First-principles data

compound, system, functional, remark, result
elementary step NbCl5(ads) + H(ads) → NbCl4(ads) + HCl(ads) on Si-terminated NbSi2(10-12) at a precoverage of 9.8 H nm⁻², lateral cell area: 1.53 nm², RPBE//rev-vdW-DF2, "the surface itself rearranges; the layer rearranges into a higher form than its reference, and a lower one may exist", "activation energy relative to the separately adsorbed reactants 1.57 eV; TS energy shift, covered minus clean surface, gas-referenced 0.97 eV"
O-vacancy–F complex near the interface of Al-doped HfO2/SiO2 on Si(001), "0.5 Å into the amorphous SiO2 from interface 2, the first interface of SiO2 with HfO2", TASK, one site in one model; one charge is only metastable; the passivant doesn't stay bonded at the defect; the same calculation in HSE06 missed its lab check, "ε(0/-1) − E_VBM, Si -1.49 eV"
the aqueous oxidation of the Ga-P bond of Ga(OH)2(H2O)-PH2 (a cluster model of GaP) by Cl2, "3 further explicit waters, etchant at 1 mol/L, multistep oxidation", ωB97M-V/SMD//B3LYP-D4, "this method missed its lab check; rough, as its top isn't a saddle; the metal has fewer neighbors than in many solids, so may react far more easily than its film; the metal may hold too few waters; ωB97M-V's barriers on metals are below measured ones", gas-phase electronic energy component of the Gibbs free energy of activation at 25 °C -139.2 kJ mol⁻¹; continuum solvation contribution to the Gibbs energy of activation at 25 °C 77.3 kJ mol⁻¹; zero-point component ΔE_ZPE of the Gibbs activation energy at 25 °C 7.6 kJ mol⁻¹; thermal contribution to the activation enthalpy (excluding zero-point energy) at 25 °C -4.1 kJ mol⁻¹
bare C54-TiSi2(001), "Sn atom (in Cl2Sn; bonded to 2 Cl, and to 2 Si and 2 Ti of the surface) of reacted SnCl4 (split into Cl2Sn (on Si and Ti) and 2 × Cl (on Ti)), coverage 0.64 per nm²", PBEsol ΔSCF on r²SCAN+rVV10 geometries, "not checked against measurements; the thin slab distorts; the surface is metastable, as it has a lower form; other products may be lower", EB(Sn 3d5/2) + Φ(adsorbate-free surface) − EB(Sn 3d5/2 of Sn bonded to 4 Cl in gas-phase SnCl4) -5.63 eV
O-deficient site (V_O) with added H close to the a-HfO2/a-Al2O3 interface, distance from interface 1 into the amorphous Al2O3: 5.0 Å, r²SCAN, one site in one model; not checked against measurements, "H dissociation energy to interstitial H 4.6 Å into a-Al2O3, EF at the CBM of a-HfO2 -0.01 eV"
"m-HfO2(-111) (bare, then O exchanged for 2 F, 3.1/nm²)", "recoil ejection of Hf from the surface, outward normal recoil of Hf (4 Hf-O, 3 Hf-F surface bonds, depth 1.78 Å below the top atom), cell area 1.31 nm², 0 K", r²SCAN molecular dynamics, "not checked against measurements; may be off, as the trajectory didn't conserve energy well; it passes close to another atom; from the kinematics of one elastic head-on hit from behind, so not a sputtering threshold", E_min for He ions to deliver the threshold recoil 269 eV; E_min for Ne ions to deliver the threshold recoil 63.2 eV; E_min for Ar ions to deliver the threshold recoil 38.6 eV; E_min for Kr ions to deliver the threshold recoil 26.5 eV; E_min for Xe ions to deliver the threshold recoil 23.6 eV; minimum electron kinetic energy needed to reach the recoil threshold 965 keV
fluorinated alpha-Al2O3 (0001) with 15.3 bridge-bonded F/nm², "recoil ejection of F from the surface, single trajectory, 9.549 eV given to the F on top of the slab (2 F-Al bonds to the surface), directed 25° off the outward normal along a random unobstructed azimuth, 1.37 nm² lateral cell, 0 K", r²SCAN molecular dynamics, -, ΔE_pot at 67.68 fs 7.78 eV
deprotonation of [Mg(C3H2O4)(H2O)4] to [Mg(C3H2O4)(OH)(H2O)3]⁻ and H⁺ in aqueous solution, "ligand, in any protonation state: malonate", r²SCAN-D4/SMD//B3LYP-D4 with 12 explicit outer waters, the same calculation in ωB97M-V/SMD missed its lab check; the method's mean absolute error on like measurements is 2.6 log units, pKa (25 °C) 7.5